Calculated properties

Task: estimate the DFT (LDA) result for aluminum replacing platinum in FeNiPdPt in Pmmm (x_Al = 25%).
Answer: density of states within about 0.4 eV of the Fermi level 1.035 states/eV per atom, spin polarisation near the Fermi level -58.73 %, net spin moment of the cell 15.91 μB and largest spin moment on one atom 2.879 μB

Q: What does DFT (LDA) give for Fe substituting for Ni (9-fold site) in Ni2Al5 in P63/mmc (1 in 8)?
A: The density of states within about 0.4 eV of the Fermi level is 0.345 states/eV per atom.

Q: What does DFT-PBE give for C11b Si2W?
A: The density of states within about 0.4 eV of the Fermi level is 0.134 states/eV per atom.

Q: What does DFT-PBE give for Ge substituting for P in rock-salt SnP in Fm-3m (1 in 16)?
A: The density of states within about 0.4 eV of the Fermi level is 0.331 states/eV per atom.

Q: What does DFT-r2SCAN give for phosphorus replacing nitrogen (next to 2 Hf and 4 Zr) in HfN4Zr3 in Cmmm (x_P = 12.5%)?
A: The density of states within about 0.4 eV of the Fermi level is 0.293 states/eV per atom.

Task: estimate the DFT-PBE result for PtPdSi2 in Pmn21.
Answer: density of states within about 0.4 eV of the Fermi level 0.252 states/eV per atom

Task: estimate the DFT (LDA) result for a neutral O interstitial in δ-Pd2Al3 in P-3m1 (30-atom cell).
Answer: density of states within about 0.4 eV of the Fermi level 0.235 states/eV per atom

Task: estimate the DFT-PBEsol result for Sc in Fm-3m (remark: doubtful: the k-mesh, or the interpolation on it, may be too coarse).
Answer: density of states within about 0.4 eV of the Fermi level 1.787 states/eV per atom

Task: estimate the rSCAN result for Nb substituting for W in WMo2 in P-3m1 (under +1.2% of biaxial strain in the (0001) plane ({111} on the underlying cubic axes), 16.7% Nb).
Answer: density of states within about 0.4 eV of the Fermi level 0.509 states/eV per atom

Q: What does DFT-r2SCAN give for a neutral carbon vacancy (next to 1 Nb, 1 Ta and 4 Ti) in C3NbTaTi in I4mm (supercell size: 30 atoms)?
A: The density of states within about 0.4 eV of the Fermi level is 0.321 states/eV per atom.

Task: estimate the DFT-PBEsol result for chromium replacing iron in CuFeNi in P3m1 (substituted fraction x = 1/9) (remark: doubtful).
Answer: density of states within about 0.4 eV of the Fermi level 0.889 states/eV per atom, spin polarisation near the Fermi level -41.52 %, net spin moment of the cell 21.81 μB and largest spin moment on one atom 2.385 μB

Task: estimate the DFT-PBEsol result for cadmium replacing magnesium in CuMgZn in Imma (x_Cd = 12.5%).
Answer: density of states within about 0.4 eV of the Fermi level 0.251 states/eV per atom

Q: What does DFT-PBEsol give for Ga substituting for Al in fluorite-type PtAl2 in Fm-3m (1 in 16)?
A: The density of states within about 0.4 eV of the Fermi level is 0.387 states/eV per atom.

Q: What does r2SCAN+rVV10 give for OSb in Pm-3m?
A: The density of states within about 0.4 eV of the Fermi level is 0.217 states/eV per atom.

Q: What does PBE+D3(BJ) give for a neutral S vacancy (next to 3 W) in NbWS2Se2 in P3m1 (24-atom cell)?
A: The density of states within about 0.4 eV of the Fermi level is 0.436 states/eV per atom.

Task: estimate the optB88-vdW result for HfMoScVW2 in Cm.
Answer: density of states within about 0.4 eV of the Fermi level 1.171 states/eV per atom and energy of mixing from HfScW2Mo2 and HfScW2V2 in the Imm2 structure -18.43 meV/atom

Task: estimate the DFT-r2SCAN result for a neutral silicon vacancy (next to 6 Ni, 1 Pd and 2 Ru) in Ni3PdRu4Si4 in Pm (supercell size: 24 atoms).
Answer: density of states within about 0.4 eV of the Fermi level 0.810 states/eV per atom

Task: estimate the DFT (LDA) result for Mn3SeTe2 in P-3m1.
Answer: density of states within about 0.4 eV of the Fermi level 0.862 states/eV per atom, spin polarisation near the Fermi level -44.43 % and largest spin moment on one atom 3.775 μB

Q: What does DFT-PBE give for GePbSi4 in P3m1?
A: The density of states within about 0.4 eV of the Fermi level is 0.137 states/eV per atom.

Q: What does DFT (LDA) give for khatyrkite (Al2Cu)?
A: The density of states within about 0.4 eV of the Fermi level is 0.336 states/eV per atom.

Task: estimate the DFT-r2SCAN result for a neutral silicon-on-platinum antisite defect in Ni3PtSi4 in R3 (supercell size: 32 atoms).
Answer: density of states within about 0.4 eV of the Fermi level 0.326 states/eV per atom

Q: What does DFT (LDA) give for GeMoSi in I4mm?
A: The density of states within about 0.4 eV of the Fermi level is 0.200 states/eV per atom.

Q: What does MS2 give for CoNiRuSi8V in Cm?
A: The density of states within about 0.4 eV of the Fermi level is 0.348 states/eV per atom.

Q: What does DFT-PBEsol give for Nb3S2O2 in Pm?
A: The density of states within about 0.4 eV of the Fermi level is 0.415 states/eV per atom.